- Hf2Ti2C3 in I4/mmm, #139, fixed Hf2Mo2C3 cell: DFT-HSE06 density of states N(E) averaged over approximately EF ± 0.2 eV 0.308 states/eV per atom